Computed values

| formula | space group | system | functional | remark | result |
|---|---|---|---|---|---|
| CaLaMg | I4mm | - | PBEsol | - | theoretical density 3.450 g cm⁻³; average distance from each atom to its closest neighbor 3.399 angstrom; lattice parameter a 3.673 angstrom; lattice parameter c 14.51 angstrom; Mg-site bond length averaged over the 8 nearest neighbours 3.401 angstrom |
| Au2LiSb | P4/mmm | - | LDA | doubtful: it relaxed to a cell whose proportions differ from the given one's by over 8% | mean atomic volume 18 Å3/atom |
| Al2InO6Sc | P-3m1 | - | SevenNet-l3i5+D3(BJ) (machine-learned potential) | - | mean atomic volume 11 Å3/atom |
| BaPb2Te3 | P-3m1 | - | N12-SX | - | computed Eg^dir 1.827 eV |
| 6R-TaS2 | R3m | - | TM | - | computed VBM–CBM gap 0.0 eV |
| BaN2Zr | R-3m | - | AM05 | - | DOS within ~0.2 eV of EF 0.172 states/eV per atom; Fermi-surface average of vF 2.854 10⁵ m/s |
| Co2Ga4NiY | R-3m | - | HSE06 | - | computed VBM–CBM gap 0.0 eV |
| Cu12SbSn3 | Fmm2 | - | PBEsol | - | theoretical density 9.235 g cm⁻³; average distance from each atom to its closest neighbor 2.597 angstrom; lattice parameter a 8.505 angstrom; unit-cell edge length b 10.92 angstrom; lattice parameter c 9.608 angstrom; Cu-site bond length averaged over the 12 nearest neighbours 2.697 angstrom |
| In3Pd2PtTi3 | P-62m | +3.6% strain applied along the [0001] axis | HSE06 | - | DOS within ~0.2 eV of EF 0.319 states/eV per atom; near-EF spin polarization -10.94 %; largest on-site spin moment 0.739 μ_B |
| C36H30N4 | P-1 | - | B1WC | - | computed Eg^dir 1.318 eV |
| Al6Cu3Ir | P3m1 | - | PBEsol | - | computed VBM–CBM gap 0.0 eV |
| MgNb2O5 | Cmcm | - | PBEsol+DMFT | - | largest persistent d-electron local moment in the paramagnet 0.160 μ_B; maximum short-time (τ = 0) d-shell moment 1.417 μ_B; quasiparticle mass enhancement 1/Z 1.185 |